First-principles data

Crystal  Symmetry  System  Theory  Result
Ta3WMo2  P4/mmm  -  PET-OMat-S (machine-learned potential)  lowest optical phonon at the zone centre (negative if imaginary) 66.51 cm⁻¹
monoclinic PbMgP2O8  C2/m  -  PET-OMAD-S (machine-learned potential)  lowest optical phonon at the zone centre (negative if imaginary) 87.04 cm⁻¹; mean lattice thermal conductivity at 300 K 4.709 W/(m K); mean lattice thermal conductivity at 300 K with a single isotope of each element 4.726 W/(m K)
tetragonal AlAg2LaMg  I-4m2  constrained to the MgLaCu2Al lattice  HSE06 hybrid DFT  lowest optical phonon at the zone centre (negative if imaginary) 93.11 cm⁻¹
Br  Fmmm  at 2 GPa  r2SCAN+D3(BJ)  lowest optical phonon at the zone centre (negative if imaginary) 16.86 cm⁻¹